DFT results

When an anatase cell of 8 TiO2 units in which fluorine replaces 4 of the oxygen atoms and 1 titanium atom is missing (lowest-energy configuration found, relaxed to zero stress, space group P2, parent anatase axes with a ≤ b, single domain at 0 K and constant strain) is calculated with r2SCAN+rVV10 with PBEsol's Born charges and ε∞ (remark: this method missed its lab check), the dielectric constant along b between fields of ±1 MV/cm is 53.8, the induced polarization ΔPb at 1 MV/cm (E ∥ b, polarity with the weaker response) is 4.48 μC/cm2, the energy storage density at 1 MV/cm along b, in the stiffer direction is 2.19 J/cm³, the change in polarization on applying 1 MV/cm along the softer of the ±b directions is 4.88 μC/cm2 and the volumetric capacitive energy density at 1 MV cm⁻¹ along b, for the field sign giving the larger induced polarization is 2.44 J/cm³.